Crystal & System & Theory & Remark & Infrared band strength per cell for out-of-plane polarisation [km/mol] \\
\hline
SiO2(101) (α-cristobalite, 4.9 single silanols/nm²) & band of the antisymmetric C-H stretch of CH3 bonded to N (the higher in wavenumber of 2 such; 5 modes per cell) at the reacting site before the step O-Mo(NMe2)3* → O-MoH(NMe2)2* + MeN=CH2 (earlier: Mo(NMe2)4 binds at O-H and loses NMe2 as HNMe2), 1.6 nm² cell & rev-vdW-DF2 & not checked against measurements & 3.9 \\